Calculated properties

Q: What does PBE0 give for delafossite CrO2Pd?
A: The bulk modulus B is 194 GPa.